DFT results

compound & case & functional & remark & charge state stable throughout the bandgap of single-layer WS₂ [e] \\
\hline
V_O near the interface of amorphous HfO₂ deposited on monolayer WS₂ & 5.2 Å into the amorphous HfO2 from interface 1, at a site bonded to 4 Hf & TASK & one site in one model; shallow levels aren't counted; includes a wider rearrangement of the stack; a lower structure may be missing & 2 \\